compound; case; method; remark; ΔG‡(25 °C, largest rise from reactants or any earlier minimum) [kJ mol⁻¹]; log10 of the per-bond transition state theory rate in s⁻¹ at 25 °C with 1 M preformed etchant complex
the aqueous cleavage of the Si-O bond of Si(OSiH3)2(OH)-OH (a cluster model of SiO2) by two HF; 3 further explicit waters, etchant at 1 mol/L, its parts already together, associative path; ωB97M-V/SMD//B3LYP-D4; this method missed its lab check; 60.4; 2.2